When the (110) surface of RuPdGa2 (space group Fm-3m) (4.3 Å film) is calculated with r²SCAN, the mean nearest-neighbor separation is 2.589 angstrom, the height difference between the highest and lowest nuclei in the film is 2.358 angstrom and the separation of the closest pair of atoms is 2.549 angstrom.